Calculated properties

KAgPb2I6 in R3 was studied in r2SCAN+rVV10, where its electrons per atom (filled shells, K 3p) equals 6.0, its band centre from the valence band top (filled shells, K 3p) equals -13.11 eV, its electrons per atom (filled shells, Ag 4d) equals 10, its band centre from the valence band top (filled shells, Ag 4d) equals -2.50 eV, its electrons per atom (filled shells, Pb 6s) equals 2.0 and its band centre from the valence band top (filled shells, Pb 6s) equals -7.17 eV.
Mn5Ni8Sn3 in R-3m was studied in r²SCAN, where its electrons per atom (filled shells, Mn 3d) equals 5.6, its band centre from the Fermi level (filled shells, Mn 3d) equals -3.06 eV, its electrons per atom (filled shells, Ni 3d) equals 8.9, its band centre from the Fermi level (filled shells, Ni 3d) equals -2.24 eV, its electrons per atom (filled shells, Sn 5s) equals 1.4 and its band centre from the Fermi level (filled shells, Sn 5s) equals -8.89 eV.
Within r²SCAN, YAlGe in I4/mmm is found to have an electrons per atom (filled shells, Y 4d) of 2.3, a band centre from the Fermi level (filled shells, Y 4d) of -2.57 eV, an electrons per atom (filled shells, Al 3p) of 2.0, a band centre from the Fermi level (filled shells, Al 3p) of -4.42 eV, an electrons per atom (filled shells, Ge 4s) of 1.3 and a band centre from the Fermi level (filled shells, Ge 4s) of -8.86 eV.
Within r2SCAN+rVV10, La$_5$GeBi$_2$ in Pbam is found to have an electrons per atom (filled shells, La 5d) of 2.2, a band centre from the Fermi level (filled shells, La 5d) of -1.58 eV, an electrons per atom (filled shells, La 4f) of 0.1, a band centre from the Fermi level (filled shells, La 4f) of -1.42 eV, an electrons per atom (filled shells, Ge 4s) of 1.3 and a band centre from the Fermi level (filled shells, Ge 4s) of -7.79 eV.
Zn$_2$La$_2$Ge$_3$ in Cmcm was studied in r²SCAN, where its electrons per atom (filled shells, Ge 4s) equals 1.4, its band centre from the Fermi level (filled shells, Ge 4s) equals -8.84 eV, its electrons per atom (filled shells, Ge 4p) equals 3.1 and its band centre from the Fermi level (filled shells, Ge 4p) equals -2.99 eV.
Within r²SCAN, In$_2$Sr$_3$N$_4$ in C2/c is found to have an electrons per atom (filled shells, In 5s) of 0.9, a band centre from the valence band top (filled shells, In 5s) of -5.76 eV, an electrons per atom (filled shells, In 5p) of 1.3, a band centre from the valence band top (filled shells, In 5p) of -3.44 eV, an electrons per atom (filled shells, N 2p) of 4.5 and a band centre from the valence band top (filled shells, N 2p) of -1.49 eV.
GaCr$_3$Nb$_2$ in R$\bar{3}$m was studied in r²SCAN, where its electrons per atom (filled shells, Nb 4d) equals 4.2, its band centre from the Fermi level (filled shells, Nb 4d) equals -2.00 eV, its electrons per atom (filled shells, Cr 3d) equals 5.2, its band centre from the Fermi level (filled shells, Cr 3d) equals -1.83 eV, its electrons per atom (filled shells, Ga 4s) equals 1.0 and its band centre from the Fermi level (filled shells, Ga 4s) equals -7.66 eV.
Within r²SCAN, Gd$_3$NCl$_6$ in P$\bar{1}$ is found to have an electrons per atom (filled shells, Gd 5d) of 1.4, a band centre from the valence band top (filled shells, Gd 5d) of -2.41 eV, an electrons per atom (filled shells, Gd 4f) of 7.1, a band centre from the valence band top (filled shells, Gd 4f) of -3.53 eV, an electrons per atom (filled shells, N 2p) of 4.0 and a band centre from the valence band top (filled shells, N 2p) of -0.57 eV.
Within r2SCAN+rVV10, ScAs$_3$S$_6$ in P2$_1$/m is found to have an electrons per atom (filled shells, Sc 3d) of 1.7, an electrons per atom (filled shells, As 4s) of 1.9, a band centre from the valence band top (filled shells, As 4s) of -10.61 eV, an electrons per atom (filled shells, As 4p) of 2.6, an electrons per atom (filled shells, S 3p) of 4.5 and a band centre from the valence band top (filled shells, S 3p) of -3.23 eV.
Pd$_2$Ni$_2$Ti$_3$As$_4$ in Pm was studied in r²SCAN, where its electrons per atom (filled shells, Ti 3d) equals 2.9, its band centre from the Fermi level (filled shells, Ti 3d) equals -2.33 eV, its electrons per atom (filled shells, Ni 3d) equals 8.9, its band centre from the Fermi level (filled shells, Ni 3d) equals -2.45 eV, its electrons per atom (filled shells, Pd 4d) equals 9.2 and its band centre from the Fermi level (filled shells, Pd 4d) equals -3.82 eV.
Within r2SCAN+rVV10, C$_6$H$_{10}$N$_8$O$_8$Zn$_3$ in P2$_1$/c is found to have an electrons per atom (filled shells, Zn 3d) of 9.9, a band centre from the valence band top (filled shells, Zn 3d) of -3.88 eV, an electrons per atom (filled shells, C 2p) of 2.4, a band centre from the valence band top (filled shells, C 2p) of -5.40 eV, an electrons per atom (filled shells, O 2p) of 5.0 and a band centre from the valence band top (filled shells, O 2p) of -3.28 eV.
Within r²SCAN, Sc$_2$La in C2/m is found to have an electrons per atom (filled shells, La 5d) of 2.7, a band centre from the Fermi level (filled shells, La 5d) of -1.07 eV, an electrons per atom (filled shells, La 4f) of 0.1, a band centre from the Fermi level (filled shells, La 4f) of -0.54 eV, an electrons per atom (filled shells, Sc 3d) of 1.7 and a band centre from the Fermi level (filled shells, Sc 3d) of -0.73 eV.
Within r²SCAN, Mn2Ir5SnB2 in P4/mbm is found to have an electrons per atom (filled shells, Mn 3d) of 5.4, a band centre from the Fermi level (filled shells, Mn 3d) of -3.23 eV, an electrons per atom (filled shells, Ir 5d) of 8.0, a band centre from the Fermi level (filled shells, Ir 5d) of -3.65 eV, an electrons per atom (filled shells, Sn 5s) of 1.2 and a band centre from the Fermi level (filled shells, Sn 5s) of -9.53 eV.
Within r2SCAN+rVV10, ordered Cd$_{0.2}$Zn$_{0.8}$Te in P3m1 is found to have an electrons per atom (filled shells, Cd 4d) of 10, a band centre from the valence band top (filled shells, Cd 4d) of -8.60 eV, an electrons per atom (filled shells, Zn 3d) of 10, a band centre from the valence band top (filled shells, Zn 3d) of -7.15 eV, an electrons per atom (filled shells, Te 5s) of 1.9 and a band centre from the valence band top (filled shells, Te 5s) of -11.35 eV.
Ga$_2$PtCa$_5$ in I4/mcm was studied in r²SCAN, where its electrons per atom (filled shells, Pt 5d) equals 9.5, its band centre from the Fermi level (filled shells, Pt 5d) equals -2.67 eV, its electrons per atom (filled shells, Ga 4s) equals 1.5, its band centre from the Fermi level (filled shells, Ga 4s) equals -5.92 eV, its electrons per atom (filled shells, Ga 4p) equals 3.1 and its band centre from the Fermi level (filled shells, Ga 4p) equals -1.46 eV.
AgGe$_2$As$_3$ in Cc was studied in r²SCAN, where its electrons per atom (filled shells, Ag 4d) equals 9.8, its band centre from the Fermi level (filled shells, Ag 4d) equals -4.64 eV, its electrons per atom (filled shells, Ge 4s) equals 1.4, its band centre from the Fermi level (filled shells, Ge 4s) equals -9.70 eV, its electrons per atom (filled shells, Ge 4p) equals 2.4 and its electrons per atom (filled shells, As 4s) equals 1.6.
Within r²SCAN, TiVRh in Cmmm is found to have an electrons per atom (filled shells, Ti 3d) of 2.8, a band centre from the Fermi level (filled shells, Ti 3d) of -2.46 eV, an electrons per atom (filled shells, V 3d) of 3.9, a band centre from the Fermi level (filled shells, V 3d) of -1.56 eV, an electrons per atom (filled shells, Rh 4d) of 8.3 and a band centre from the Fermi level (filled shells, Rh 4d) of -3.60 eV.
Within r²SCAN, Au$_{12}$Pd$_5$Ba$_2$ in R$\bar{3}$m is found to have an electrons per atom (filled shells, Ba 5p) of 6.0, a band centre from the Fermi level (filled shells, Ba 5p) of -13.36 eV, an electrons per atom (filled shells, Pd 4d) of 9.5, a band centre from the Fermi level (filled shells, Pd 4d) of -2.17 eV, an electrons per atom (filled shells, Au 5d) of 9.8 and a band centre from the Fermi level (filled shells, Au 5d) of -4.22 eV.
Sr$_3$Na$_3$Sb$_2$P in P$\bar{6}$2m was studied in r2SCAN+rVV10, where its electrons per atom (filled shells, Sb 5s) equals 1.8, its band centre from the valence band top (filled shells, Sb 5s) equals -8.02 eV, its electrons per atom (filled shells, Sb 5p) equals 4.9, its band centre from the valence band top (filled shells, Sb 5p) equals -1.11 eV, its electrons per atom (filled shells, P 3p) equals 4.8 and its band centre from the valence band top (filled shells, P 3p) equals -1.19 eV.
InZnTi$_6$ in P4/mmm was studied in r²SCAN, where its electrons per atom (filled shells, In 5p) equals 2.8 and its band centre from the Fermi level (filled shells, In 5p) equals -2.53 eV.
Ga$_2$CuRh$_4$Y in P4/mmm was studied in r²SCAN, where its electrons per atom (filled shells, Y 4d) equals 2.2, its band centre from the Fermi level (filled shells, Y 4d) equals -3.06 eV, its electrons per atom (filled shells, Rh 4d) equals 8.4, its band centre from the Fermi level (filled shells, Rh 4d) equals -2.32 eV, its electrons per atom (filled shells, Cu 3d) equals 9.7 and its band centre from the Fermi level (filled shells, Cu 3d) equals -2.42 eV.
Within r²SCAN, Mo$_2$TaSi$_6$ in C222 is found to have an electrons per atom (filled shells, Ta 5d) of 4.6, a band centre from the Fermi level (filled shells, Ta 5d) of -3.23 eV, an electrons per atom (filled shells, Mo 4d) of 5.7, a band centre from the Fermi level (filled shells, Mo 4d) of -3.23 eV, an electrons per atom (filled shells, Si 3p) of 2.6 and a band centre from the Fermi level (filled shells, Si 3p) of -4.96 eV.
Au$_5$PtPd$_4$ in P$\bar{1}$ was studied in r²SCAN, where its electrons per atom (filled shells, Pd 4d) equals 9.4, its band centre from the Fermi level (filled shells, Pd 4d) equals -2.09 eV, its electrons per atom (filled shells, Pt 5d) equals 9.1, its band centre from the Fermi level (filled shells, Pt 5d) equals -2.48 eV, its electrons per atom (filled shells, Au 5d) equals 9.7 and its band centre from the Fermi level (filled shells, Au 5d) equals -4.02 eV.
Ra2Pt3O8 in C2/m was studied in r²SCAN, where its electrons per atom (filled shells, Pt 5d) equals 7.7, its band centre from the valence band top (filled shells, Pt 5d) equals -4.29 eV, its electrons per atom (filled shells, O 2p) equals 5.0 and its band centre from the valence band top (filled shells, O 2p) equals -4.15 eV.
Within r²SCAN, ThCr2Si2-type TlCo2S2 in I4/mmm is found to have an electrons per atom (filled shells, Tl 6s) of 1.8, a band centre from the Fermi level (filled shells, Tl 6s) of -5.32 eV, an electrons per atom (filled shells, Tl 6p) of 1.0, an electrons per atom (filled shells, Co 3d) of 7.6, a band centre from the Fermi level (filled shells, Co 3d) of -2.59 eV and an electrons per atom (filled shells, S 3p) of 4.8.
Within r²SCAN, Al$_6$Pd$_5$Mg in Cmmm is found to have an electrons per atom (filled shells, Pd 4d) of 9.4, a band centre from the Fermi level (filled shells, Pd 4d) of -4.22 eV, an electrons per atom (filled shells, Al 3p) of 2.3 and a band centre from the Fermi level (filled shells, Al 3p) of -4.20 eV.
Within r2SCAN+rVV10, C$_8$H$_{10}$N$_4$O$_2$ in P$\bar{1}$ is found to have an electrons per atom (filled shells, N 2p) of 2.7 and a band centre from the valence band top (filled shells, N 2p) of -5.28 eV.
Within r²SCAN, K$_5$TeO$_6$ in C2/m is found to have an electrons per atom (filled shells, O 2p) of 5.1 and a band centre from the Fermi level (filled shells, O 2p) of -1.57 eV.
Au$_4$Pd$_3$Mn$_2$ in C2/m was studied in r²SCAN, where its electrons per atom (filled shells, Mn 3d) equals 5.4, its band centre from the Fermi level (filled shells, Mn 3d) equals -3.43 eV, its electrons per atom (filled shells, Pd 4d) equals 9.5, its band centre from the Fermi level (filled shells, Pd 4d) equals -2.64 eV, its electrons per atom (filled shells, Au 5d) equals 9.7 and its band centre from the Fermi level (filled shells, Au 5d) equals -4.58 eV.
Within r2SCAN+U+rVV10, VCdRbBr$_6$ in C2 is found to have an electrons per atom (filled shells, Br 4p) of 5.5 and a band centre from the valence band top (filled shells, Br 4p) of -1.66 eV.
Tl2SrPu3O12 in P-1 was studied in r2SCAN+U, where its electrons per atom (filled shells, Tl 6s) equals 1.8, its band centre from the valence band top (filled shells, Tl 6s) equals -2.74 eV, its electrons per atom (filled shells, Tl 6p) equals 0.4, its band centre from the valence band top (filled shells, Tl 6p) equals -2.87 eV, its electrons per atom (filled shells, Pu 6d) equals 1.6 and its band centre from the valence band top (filled shells, Pu 6d) equals -3.59 eV.
C12H8Cl2N2O4S in P-1 was studied in r2SCAN+rVV10, where its electrons per atom (filled shells, N 2p) equals 2.9, its band centre from the valence band top (filled shells, N 2p) equals -6.43 eV, its electrons per atom (filled shells, S 3p) equals 1.6, its band centre from the valence band top (filled shells, S 3p) equals -7.68 eV, its electrons per atom (filled shells, Cl 3p) equals 5.1 and its band centre from the valence band top (filled shells, Cl 3p) equals -2.94 eV.